crystal & space group & system & measured & functional & remark & result \\
\hline
Os1 P4 & C222$_{1}$ & - & Os1 P4 (r, CdP4 type, P21/c): band gap 0.4 eV (powder, 300 to 500 K, thermal gap, twice the resistivity activation energy, resistivity vs temperature) & GGA-PBEsol & - & calculated band gap 0.58 eV \\
Ag1 Au1 Se6 Sr2 Y2 & Amm2 & - & - & HSE & - & density 6.110 g/cm³; mean distance to the nearest neighbour 2.739 Å; lattice constant a 10.71 Å; lattice constant b 4.160 Å; lattice constant c 13.81 Å; mean distance from Ag to its 4 nearest neighbours 2.619 Å \\
Al1 In1 N6 Sc4 & C2/m & - & - & DSH & - & calculated smallest direct gap 3.161 eV \\
Ca1 Cu2 Si1 & P6$_{3}$/mmc & - & - & HSE & - & bulk modulus 67 GPa \\
Hf3 N2 & R$\bar{3}$m & lattice fixed to that of Ti$_{3}$N$_{2}$ & - & GGA-PBEsol & - & resistivity at 300 K 24.7 μΩ cm \\
spinel ZnGa$_{2}$O$_{4}$ & Fd$\bar{3}$m & - & - & HSE & - & calculated band gap 4.38 eV \\
Be2SSe & P-4m2 & +2% biaxial strain in the (100) plane & - & HSE & - & calculated band gap 3.34 eV \\
PbHg2Zn2Se5 & I-4m2 & - & - & GGA-PBEsol & without LO-TO splitting & top optical phonon 205 cm⁻¹ \\
Pb4 S4 Se1 Sn1 & R$\bar{3}$m & - & - & HISS & doubtful & mean electron mass 0.16 electron masses \\
Cl6 Cs2 K1 Y1 & Fm$\bar{3}$m & - & - & GGA-PBEsol & without LO-TO splitting & top optical phonon 286 cm⁻¹ \\
Pt1 S2 Se2 Sn1 & Cm & - & - & rev-vdW-DF2 & - & bulk modulus 37 GPa \\
Ag1 Cu1 V10 & C2/m & - & - & HSE12 & - & calculated band gap 0.00 eV \\